DFT results

formula & space group & case & functional & remark & result \\
\hline
monoclinic zirconium dioxide & P2_1/c & Y incorporated on the Zr sublattice (YZr), charge -1, atom: O with 2 Zr at 2.00 to 2.10 Å and 1 Y at 2.18 Å, 2.2 Å from the defect & HSE06 ΔSCF on r2SCAN geometries & such values missed their lab check & oxygen 1s core-electron binding energy minus its value at the same site in the defect-free lattice -0.50 eV; O 1s core-level shift with respect to the site-averaged pristine bulk value -0.75 eV \\
indium zinc oxide (amorphous, 1 In per 1 Zn) & - & O atom (of a hydroxyl; neighbours In at 2.14 Å (which has 6 O), In at 2.19 Å (6 O), In at 2.39 Å (6 O); H at 0.989 Å; 0.99 Å from the defect) at an O vacancy holding two H (charge +2; as one H on metal and a hydroxyl; the missing O was bonded to 4 In; nearest metals In at 2.0 Å, In at 2.1 Å, In at 2.4 Å, In at 2.6 Å and In at 3.5 Å) & r2SCAN ΔSCF & a learned potential made the glass; without the cell's charged background, about 0.2 eV higher per unit of positive charge & ΔBE(O 1s) relative to the O mean in the defect-free film 1.33 eV \\
model 3 of the polar SiO2/4H-SiC interfaces & - & O atom (bonded to 2 Si at 1.65 to 1.67 Å with an angle of 136°; 1.0 Å into the amorphous SiO2 from the interface at the Si face (0001) of 4H-SiC) in a stack & r2SCAN ΔSCF on HSE06 geometries & atoms' shifts narrowly missed their lab check; one small model of the interface & O 1s BE shift (reference: mean peak position inside the amorphous SiO2 film) -0.74 eV \\
low-density non-crystalline InGaZnO4 (mass density 5.53 g/cm³) & - & O atom (of those within 4 Å) whose 1s level changes most at an O vacancy (charge +2) & LAK ΔSCF on r2SCAN geometries & not checked against measurements; a learned potential made the glass; without the cell's charged background, about 0.2 eV higher per unit of positive charge; some sites include a lasting rearrangement of the glass & average O 1s binding energy shift of 32 sites with respect to the O average in the defect-free film 0.46 eV; shift in O 1s core-electron binding energy (ΔCEBE) from the O average of the film without defects, minimum of 32 sites -0.92 eV; O 1s BE shift vs. the defect-free film's O mean (highest of 32 sites) 1.55 eV; O 1s XPS binding energy shift from the oxygen average of the defect-free film, mean of the 5 sites coordinated to 2 In and 1 Ga 0.14 eV; O 1s ⟨ΔE_b⟩ over the 3 sites with bonds to 2 In, 1 Ga and 1 Zn (zero at the mean O binding energy of the film without defects) 0.68 eV; O 1s ⟨ΔE_b⟩ over the 4 sites with bonds to 1 In, 1 Ga and 1 Zn (zero at the mean O binding energy of the film without defects) 0.31 eV \\
amorphous Al2O3 on amorphous SiO2 & - & O atom (bonded to 3 Al at 1.73 to 1.91 Å; 2.2 Å from the defect's centre; 5.2 Å into the amorphous Al2O3 from the interface) at an O vacancy (charge 0; 4.4 Å into the amorphous Al2O3 from the interface) in a stack & PBEsol ΔSCF on HSE06 geometries & atoms' shifts narrowly missed their lab check; one small model of the interface; includes a wider rearrangement of the stack; atoms move off their sites & O 1s core-electron binding energy shift (ΔCEBE), zeroed at the interior average of the amorphous Al2O3 film without the defect -0.70 eV; O 1s initial-state shift with respect to the average binding energy in the interior of the amorphous Al2O3 without the defect -0.44 eV; final-state term in ΔE_B(O 1s), taking the interior mean of the defect-free amorphous Al2O3 as zero -0.26 eV \\
amorphous mixed oxide of indium, gallium and zinc in the atomic proportions 2:3:1 & - & O atom (neighbours Ga at 1.88 Å (which has 5 O), Zn at 1.90 Å (4 O), In at 2.27 Å (5 O), Zn at 2.28 Å (5 O)), quenched structure 1, no defects & HSE06 ΔSCF on r2SCAN geometries & not checked against measurements; a learned potential made the glass & ΔBE(O 1s) relative to the O mean in the defect-free film -0.10 eV \\
orthorhombic Hf0.5Zr0.5O2(100) film on an amorphous SiO2 substrate & - & O atom (bonded to 2 Hf at 2.11 to 2.23 Å and 2 Zr at 2.13 to 2.22 Å; 2.4 Å from the defect's centre; 5.0 Å into the orthorhombic Hf0.5Zr0.5O2 from the interface) at an O vacancy (charge -2; 5.7 Å into the orthorhombic Hf0.5Zr0.5O2 from the interface) in a stack & r2SCAN ΔSCF on HSE06 geometries & atoms' shifts narrowly missed their lab check; one small model of the interface; the alloy is an ordered stand-in & core-level O 1s binding-energy shift (relative to the mean line inside the orthorhombic Hf0.5Zr0.5O2 without the defect) -0.17 eV \\
TaC(001)/m-HfO2(001)/TaC(001) stack & - & O atom (bonded to 3 Hf at 2.02 to 2.38 Å and 1 Ta at 2.20 Å; 2.1 Å into the monoclinic HfO2(001) from the electrode's outer plane) in a stack & PBEsol ΔSCF on r2SCAN geometries & atoms' shifts narrowly missed their lab check; one small model of the interface; the shift's zero is unsure by a few tenths of an eV & core-level shift (CLS) of O 1s from its mean binding energy in (001)-oriented monoclinic HfO2 between 3 and 5.5 Å from the metal -0.11 eV; initial-state component of the O 1s binding-energy shift, referenced to the average peak position in m-HfO2(001) between 3 and 5.5 Å from the metal 0.06 eV; O 1s binding-energy shift due to final-state screening, relative to the mean line in the monoclinic HfO2(001) at distances of 3 to 5.5 Å from the metal -0.17 eV \\
a-Ga2O3 & - & O atom (neighbours Ga at 1.82 Å (which has 4 O), Ga at 1.90 Å (5 O), Ga at 1.97 Å (5 O)), quenched structure 3, no defects & r2SCAN ΔSCF & not checked against measurements; a learned potential made the glass & ΔBE(O 1s) relative to the O mean in the defect-free film -0.26 eV \\
amorphous mixed oxide of indium, gallium and zinc in the atomic proportions 2:1:2 & - & O atom (of a hydroxyl; neighbours Ga at 2.04 Å (which has 5 O), Ga at 2.07 Å (5 O), Zn at 2.13 Å (5 O); H at 0.974 Å; 0.97 Å from the defect) at interstitial H (charge +1; as a hydroxyl; nearest metals Ga at 2.3 Å, Zn at 2.4 Å, Ga at 2.5 Å, Ga at 2.9 Å and In at 3.3 Å) & LAK ΔSCF on r2SCAN geometries & a learned potential made the glass; includes a lasting rearrangement of the glass; without the cell's charged background, about 0.2 eV higher per unit of positive charge & ΔBE(O 1s) relative to the O mean in the defect-free film 2.07 eV \\
amorphous Al2O3 with an amorphous HfO2 overlayer & - & O atom (bonded to 3 Hf at 2.03 to 2.24 Å; 1.8 Å from the defect's centre; 2.5 Å into the amorphous HfO2 from the interface) at an O vacancy (charge +1; spin moment 1 μB; 4.1 Å into the amorphous HfO2 from the interface) in a stack & HSE06 ΔSCF & atoms' shifts narrowly missed their lab check; one small model of the interface; the mean of any spin-split line; includes a wider rearrangement of the stack & XPS binding-energy shift of O 1s from the same atom's defect-free value 0.36 eV \\
4H-SiC & P63mc & Ge on Si's site next to O on C's site, 4H polytype, charge 0, on the Si site with 4 C at 1.89 to 1.90 Å and the C site with 4 Si at 1.89 Å, atom: O with 2 Si at 1.68 Å, part of the defect & PBEsol ΔSCF on r2SCAN geometries & such values missed their lab check & O 1s core-level binding energy shift relative to substitutional O on the C site in charge state +2 -2.57 eV \\
amorphous mixed oxide of indium, gallium and zinc in the atomic proportions 3:1:1 & - & O atom (neighbours Zn at 1.95 Å (which has 4 O), Zn at 1.96 Å (4 O), Zn at 2.05 Å (4 O), In at 2.23 Å (6 O); 2.9 Å from the defect) at an O vacancy (charge +2; the missing O was bonded to 2 In and 2 Zn; nearest metals In at 2.0 Å, Zn at 2.3 Å, Zn at 2.3 Å, In at 3.0 Å and Zn at 3.4 Å) & HSE06 ΔSCF on r2SCAN geometries & not checked against measurements; a learned potential made the glass; includes a lasting rearrangement of the glass; without the cell's charged background, about 0.2 eV higher per unit of positive charge & ΔBE(O 1s) relative to the O mean in the defect-free film 0.53 eV \\
Ir(111), with a quarter layer of O in fcc hollows (2×2) & - & O atom (bonded to C; O-C 1.20 Å) of intact adsorbed CoCp(CO)2, coverage 0.98 per nm² & RPBE ΔSCF on r2SCAN+rVV10 geometries & not checked against measurements; partly dissociated, with a bond stretched by over 18%; at best metastable, as a reacted form is lower; a bond of the surface opens & core-level O 1s binding-energy shift (relative to O bonded to C in gaseous CoCp(CO)2, after adding the adsorbate-free surface's work function) -3.46 eV \\
Ru(0001), with a full layer of H in fcc hollows & - & O atom (in C3H7O; bonded to C, and to 3 Ru of the surface) of reacted acetone (turned into C3H7O (with H from the slab, on Ru)), coverage 0.99 per nm² & PBEsol ΔSCF on r2SCAN+rVV10 geometries & not checked against measurements; other products may be lower & core-level O 1s binding-energy shift (relative to O bonded to C in gaseous acetone, after adding the adsorbate-free surface's work function) -1.40 eV \\
amorphous mixed oxide of indium, gallium and zinc in the atomic proportions 3:1:2 & - & O atom (neighbours Ga at 1.89 Å (which has 4 O), Zn at 2.00 Å (3 O), In at 2.20 Å (6 O), In at 2.41 Å (6 O); 2.61 Å from the defect) at an O vacancy holding one H (charge +1; as H on metal; the missing O was bonded to 3 In and 1 Zn; nearest metals Zn at 1.7 Å, In at 2.2 Å, In at 2.5 Å, In at 2.6 Å and In at 3.4 Å) & HSE06 ΔSCF on r2SCAN geometries & not checked against measurements; a learned potential made the glass; includes a lasting rearrangement of the glass; without the cell's charged background, about 0.2 eV higher per unit of positive charge & ΔBE(O 1s) relative to the O mean in the defect-free film 0.38 eV \\
pristine copper (111) substrate & - & O atom (bonded to H and C) of intact adsorbed CF3COOH, surface coverage 1.14 nm⁻² & PBEsol ΔSCF on r2SCAN+rVV10 geometries & not checked against measurements & XPS chemical shift of O 1s vs. O bonded to H and C in the free CF3COOH molecule, corrected by adding the adsorbate-free surface's work function -2.84 eV \\
pristine tungsten (110) substrate & - & O atom (in OH; bonded to H, and to 2 W of the surface) of reacted MeSO3H (split into CH3O2S (on W) and OH (on W)), surface coverage 0.88 nm⁻² & RPBE ΔSCF on r2SCAN+rVV10 geometries & not checked against measurements; other products may be lower & core-level O 1s binding-energy shift (relative to O bonded to H and S in gaseous MeSO3H, after adding the adsorbate-free surface's work function) -3.90 eV \\
amorphous In-Ga-Zn oxide (In:Ga:Zn = 2:1:1) & - & O atom (neighbours Zn at 1.96 Å (which has 4 O), In at 2.09 Å (6 O), In at 2.10 Å (6 O)), defect-free, quenched sample 2 & HSE06 ΔSCF on r2SCAN geometries & not checked against measurements; a learned potential made the glass & ΔBE(O 1s) relative to the O mean in the defect-free film -0.68 eV \\
amorphous HfO2 on amorphous InGa3Zn2O8 & - & O atom (bonded to 2 Ga at 1.87 to 1.89 Å, 1 Zn at 2.13 Å and 1 In at 2.48 Å; 2.8 Å from the defect's centre; 5.0 Å into the amorphous InGa3Zn2O8 from the interface) at an O vacancy (charge +2; 2.5 Å into the amorphous InGa3Zn2O8 from the interface) in a stack & HSE06 ΔSCF & atoms' shifts narrowly missed their lab check; one small model of the interface; includes a wider rearrangement of the stack & XPS binding-energy shift of O 1s from the same atom's defect-free value 0.96 eV \\
adsorbate-free (111) surface of CoSi2 with Si/Co/Si as its top three atomic layers & - & O atom (in C5MoO5; bonded to C; one of 5 alike) of reacted Mo(CO)6 (split into C5MoO5 (on Co and Si) and CO (on Co)), surface coverage 0.91 nm⁻² & r2SCAN ΔSCF on r2SCAN+rVV10 geometries & not checked against measurements; other products may be lower; a charge-transfer final state, so the main line may lie higher & O 1s XPS chemical shift (work function of the adsorbate-free surface added) from O bound to C in gas-phase molybdenum hexacarbonyl -2.00 eV; final-state (screening) part of the O 1s shift (relative to O bonded to C in gaseous hexacarbonylmolybdenum, after adding the adsorbate-free surface's work function) -2.12 eV \\
amorphous mixed oxide of indium, gallium and zinc in the atomic proportions 1:1:2 & - & O atom (neighbours Zn at 1.88 Å (which has 4 O), In at 2.13 Å (5 O), In at 2.26 Å (6 O), In at 2.48 Å (6 O)), quenched structure 2, no defects & r2SCAN ΔSCF & not checked against measurements; a learned potential made the glass & ΔBE(O 1s) relative to the O mean in the defect-free film -0.45 eV \\
orthorhombic Hf0.5Zr0.5O2 between TiN(111) electrodes with 5.6 more O per nm² & - & O atom (bonded to 3 Ti at 2.17 to 2.27 Å and 2 Zr at 2.18 to 2.43 Å; 3.3 Å from the defect's centre; 1.4 Å outside the electrode's outer plane that the polarization points away from) at Cl on O's site (1.6 Å into the orthorhombic Hf0.5Zr0.5O2 from the electrode's outer plane that the polarization points away from) in a stack & r2SCAN ΔSCF & atoms' shifts narrowly missed their lab check; one small model of the interface; the oxide has a head-to-head domain wall & XPS binding-energy shift of O 1s from the same atom's defect-free value 0.26 eV \\
hydroxylated monoclinic HfO2(-111), with 2.3 terminal OH and 2.3 bridging OH per nm² & - & O atom (bonded to C, and to Hf of the surface; O-C 1.18 Å, O-surface Hf 2.43 Å) of intact adsorbed CoCp(CO)2, coverage 0.76 per nm² & r2SCAN ΔSCF on r2SCAN+rVV10 geometries & not checked against measurements; a bond of the surface opens; less sure, as electrons probably drifted into a level that the hole pulls down & core-level O 1s binding-energy shift (relative to O bonded to C in gaseous CoCp(CO)2) -0.92 eV; final-state (screening) part of the O 1s shift (relative to O bonded to C in gaseous CoCp(CO)2) -1.32 eV \\